## Zr-substituted perovskite PbTiO<sub>3</sub> (1 Zr on Ti sites per 8 formula units), cell relaxed at zero pressure
LDA results
remark: not checked against measurements; functionals give different forms of the perovskite cell
excess energy over a mechanical mixture of 0.875 perovskite PbTiO<sub>3</sub> and 0.125 perovskite PbZrO<sub>3</sub>: 26.4 meV per formula unit